Simulation summary

We ran r²SCAN on HfCd2In in P4/mmm and found that its average interband ε₂ between 800 and 2500 nm is 18.

We ran r²SCAN on La2Ni3AgSb4 in P-4m2 and found that its average interband ε₂ between 800 and 2500 nm is 29.